First-principles data

| crystal | symmetry | functional | volume [Å³/atom] |
|---|---|---|---|
| LuYSc$_2$O$_6$ | #155 | DFT-r2SCAN | 12 |